{"compound": "monoclinic Nb3SeS8", "space_group": "C2/m", "method": "rVV10", "remark": "doubtful: the cell and its end members may not have kept one structure", "energy of mixing from SeS2 and NbS2 in the C2 structure [meV/atom]": 102.8}